DFT results

Ni8Zn5HgGe2 in No. 65, +2.4% biaxial strain parallel to (001), zero out-of-plane strain by r²SCAN → mean distance to the closest neighbouring atom 2.517 angstrom, minimum distance from Ni to its nearest neighbors 2.482 angstrom, longest Ni–neighbour distance in the first coordination sphere 3.068 angstrom
Ca4PtAg in No. 15, +2.4% biaxial strain parallel to (001), zero out-of-plane strain by r²SCAN → mean distance to the closest neighbouring atom 3.018 angstrom, minimum distance from Pt to its nearest neighbors 2.955 angstrom, longest Pt–neighbour distance in the first coordination sphere 3.377 angstrom
Ti3PbO in No. 221, in the unit cell of Ti3SnO by GGA-PBEsol → mean distance to the closest neighbouring atom 2.251 angstrom, ⟨d⟩ from the Pb site to its 12 NNs 2.939 angstrom
CrIr3 in No. 194, +2.25% strain along [0001], no Poisson relaxation by GGA-PBEsol → mean distance to the closest neighbouring atom 2.664 angstrom, minimum distance from Cr to its nearest neighbors 2.669 angstrom, longest Cr–neighbour distance in the first coordination sphere 2.690 angstrom
NaIn4I5 in R-3m, +3.6% biaxial strain in the (0001) plane, other dimensions held by HSE → mean distance to the closest neighbouring atom 3.532 angstrom, minimum distance from Na to its nearest neighbors 3.418 angstrom, longest Na–neighbour distance in the first coordination sphere 3.418 angstrom
ordered PbS0.75Te0.25 in No. 12, +1.5% strain along [100], no Poisson relaxation by HSE → mean distance to the closest neighbouring atom 3.021 angstrom, minimum distance from Te to its nearest neighbors 3.159 angstrom, longest Te–neighbour distance in the first coordination sphere 3.212 angstrom
RnF3 in No. 14, in the unit cell of XeF3 by HSE06+D3 → mean distance to the closest neighbouring atom 2.036 angstrom, mean distance between the Rn site and its first-shell neighbors 2.034 angstrom
Pd3Sb2S8 in No. 164, in the unit cell of Pd3V2S8 by r2SCAN+D3(BJ) → mean distance to the closest neighbouring atom 2.336 angstrom, ⟨d⟩ from the Sb site to its 4 NNs 2.357 angstrom
RbCdF3 (rubidium cadmium fluoride) in No. 123, in the unit cell of RbCoF3 by r²SCAN → mean distance to the closest neighbouring atom 2.213 angstrom, ⟨d⟩ from the Cd site to its 6 NNs 2.047 angstrom
La3Cu4Sn4 in No. 217, in the unit cell of La3Cu4Ga4 by r²SCAN → mean distance to the closest neighbouring atom 2.609 angstrom, ⟨d⟩ from the Sn site to its 4 NNs 2.542 angstrom
YLuAu2In4 in No. 38, in the unit cell of YLuNi2In4 by r²SCAN → mean distance to the closest neighbouring atom 2.790 angstrom, ⟨d⟩ from the Au site to its 9 NNs 2.835 angstrom
La2TiGeO7 in No. 36, sheared by +3% between the [001] and [100] axes by r²SCAN → mean distance to the closest neighbouring atom 1.972 angstrom, minimum distance from Ge to its nearest neighbors 1.799 angstrom, longest Ge–neighbour distance in the first coordination sphere 2.072 angstrom
Al6Pd5Ni in No. 71, in the unit cell of Fe6Pd5Ni by r²SCAN → mean distance to the closest neighbouring atom 2.610 angstrom, ⟨d⟩ from the Al site to its 12 NNs 2.659 angstrom
MgCu2Zn6 in No. 12, in the unit cell of MgAu2Zn6 by r²SCAN → mean distance to the closest neighbouring atom 2.617 angstrom, ⟨d⟩ from the Cu site to its 11 NNs 2.784 angstrom
SrMgLiSi2 in No. 131, in the unit cell of SrMgZnSi2 by GGA-PBEsol → mean distance to the closest neighbouring atom 2.646 angstrom, ⟨d⟩ from the Li site to its 4 NNs 2.658 angstrom
TiNb2Ga3 in No. 65, in the unit cell of TiV2Ga3 by r²SCAN → mean distance to the closest neighbouring atom 2.656 angstrom, ⟨d⟩ from the Nb site to its 12 NNs 2.729 angstrom
γ-trititanium pentoxide in No. 15, sheared by +1.5% between the [010] and [100] axes by r²SCAN → mean distance to the closest neighbouring atom 1.946 angstrom, minimum distance from O to its nearest neighbors 1.882 angstrom, longest O–neighbour distance in the first coordination sphere 2.177 angstrom
HfPtGe in No. 62, in the unit cell of WPtGe by r²SCAN → mean distance to the closest neighbouring atom 2.502 angstrom, ⟨d⟩ from the Hf site to its 13 NNs 2.884 angstrom
VO2 in C2/m, on the lattice of MnO2 by r²SCAN → mean distance to the closest neighbouring atom 1.849 angstrom, ⟨d⟩ from the V site to its 6 NNs 1.896 angstrom
ordered Hg0.25Cd0.75S in No. 160, in the unit cell of HgZn3S4 by GGA-PBEsol → mean distance to the closest neighbouring atom 2.370 angstrom, ⟨d⟩ from the Cd site to its 4 NNs 2.372 angstrom
BaTa2Sb2O11 in No. 8, in the unit cell of SrTa2Sb2O11 by r²SCAN → mean distance to the closest neighbouring atom 1.921 angstrom, ⟨d⟩ from the Ba site to its 6 NNs 2.650 angstrom
CaWO4 (calcium tungstate) in No. 166, in the unit cell of CaUO4 by GGA-PBEsol → mean distance to the closest neighbouring atom 2.086 angstrom, ⟨d⟩ from the W site to its 2 NNs 1.866 angstrom
V2MoCrN4 in P-6m2, on the lattice of Ta2MoCrN4 by r²SCAN → mean distance to the closest neighbouring atom 2.150 angstrom, ⟨d⟩ from the V site to its 6 NNs 2.178 angstrom
Sr2Ca2SiGe in No. 74, +3% biaxial strain parallel to (001), zero out-of-plane strain by HSE → mean distance to the closest neighbouring atom 3.112 angstrom, minimum distance from Ge to its nearest neighbors 3.094 angstrom, longest Ge–neighbour distance in the first coordination sphere 3.170 angstrom
Mn2B (dimanganese boride) in No. 140, +3% strain along [100], no Poisson relaxation by r²SCAN → mean distance to the closest neighbouring atom 2.120 angstrom, minimum distance from B to its nearest neighbors 2.035 angstrom, longest B–neighbour distance in the first coordination sphere 2.185 angstrom
Pd2Zn3 in P-3m1, +3% biaxial strain in the (0001) plane, other dimensions held by r²SCAN → mean distance to the closest neighbouring atom 2.566 angstrom, minimum distance from Zn to its nearest neighbors 2.549 angstrom, longest Zn–neighbour distance in the first coordination sphere 3.092 angstrom
AuCu2Al in No. 123, in the unit cell of PdCu2Al by r²SCAN → mean distance to the closest neighbouring atom 2.583 angstrom, ⟨d⟩ from the Au site to its 12 NNs 2.636 angstrom
AgCu2AsSe4 in I-42m, on the lattice of AgCu2SbSe4 by r²SCAN → mean distance to the closest neighbouring atom 2.478 angstrom, ⟨d⟩ from the As site to its 4 NNs 2.455 angstrom
Pd2As in Cmc21, -3.6% biaxial strain in the (001) plane, other dimensions held by r²SCAN → mean distance to the closest neighbouring atom 2.511 angstrom, minimum distance from As to its nearest neighbors 2.476 angstrom, longest As–neighbour distance in the first coordination sphere 2.699 angstrom
La2Mo4O15 in No. 14, +1% biaxial strain parallel to (001), zero out-of-plane strain by r²SCAN → mean distance to the closest neighbouring atom 1.821 angstrom, minimum distance from Mo to its nearest neighbors 1.712 angstrom, longest Mo–neighbour distance in the first coordination sphere 1.819 angstrom
Pb3Hg5Se8 in No. 156, in the unit cell of Pb3Hg5S8 by r²SCAN → mean distance to the closest neighbouring atom 2.644 angstrom, mean distance between the Se site and its first-shell neighbors 2.668 angstrom
BaGa4O7 in No. 31, +1% biaxial strain parallel to (001), zero out-of-plane strain by HSE → mean distance to the closest neighbouring atom 1.885 angstrom, minimum distance from O to its nearest neighbors 1.811 angstrom, longest O–neighbour distance in the first coordination sphere 1.895 angstrom